| Formula | Symmetry | Theory | Mean atomic volume [Å³ per atom] |
|---|---|---|---|
| monoclinic TiFe2CdAg4O8 | No. 12 | DFT-r2SCAN | 13.1 |
| trigonal Cs20P6SI14 | No. 147 | DFT-r2SCAN | 51.8 |
| monoclinic Ta3TiN6 | No. 12 | DFT-r2SCAN | 11.8 |
| orthorhombic Cr2BiO5 | No. 19 | DFT-r2SCAN | 11.8 |